[r²SCAN] Ca2Fe2N3 (C2/m, No. 12): elastic constant C46 = 8.7 GPa
[r²SCAN] SmZrF7 (P21/c): elastic constant C46 = -22.7 GPa